Computed values

trigonal AgAuCu3In [P-3m1] (P-3m1 order with 0% unlike pairs) was studied in rev-vdW-DF2, where its density of states within about 0.4 eV of the Fermi level equals 0.298 states/eV per atom. Within rev-vdW-DF2, Ta2Sn3Se10 [P-3m1] is found to have a density of states within about 0.4 eV of the Fermi level of 0.306 states/eV per atom. Within PBEsol, monoclinic Li2O3Ru [C2/c] (C2 order with 56% unlike pairs) is found to have a density of states within about 0.4 eV of the Fermi level of 0.484 states/eV per atom, a spin polarisation near the Fermi level of 13.27 % and a largest spin moment on one atom of 0.783 μB. NbWMn4 [P-3m1] (+2% biaxial strain in the (0001) plane) was studied in PBEsol (remark: doubtful: the average over energy may be far from the value at the Fermi level itself, and can even change the other way), where its density of states within about 0.4 eV of the Fermi level equals 1.418 states/eV per atom. Within r2SCAN, orthorhombic Al4Cu2NiPt [Imma] is found to have a density of states within about 0.4 eV of the Fermi level of 0.235 states/eV per atom and an energy relative to the P4/mmm order of -6.445 meV/atom. Within PBEsol, hexagonal Al2CCr4Si [P-6m2] (at 6 GPa) is found to have a density of states within about 0.4 eV of the Fermi level of 0.927 states/eV per atom, a spin polarisation near the Fermi level of 0.88 % and a largest spin moment on one atom of 0.254 μB. tetragonal FFe3O8Pb4 [P4/mmm] (at 3 GPa) was studied in r2SCAN, where its density of states within about 0.4 eV of the Fermi level equals 0.167 states/eV per atom, its spin polarisation near the Fermi level equals -53.11 % and its largest spin moment on one atom equals 4.081 μB. Within HSE06+D3(BJ), hexagonal Mo3NbS2Se6 [P-6m2] is found to have a density of states within about 0.4 eV of the Fermi level of 0.144 states/eV per atom.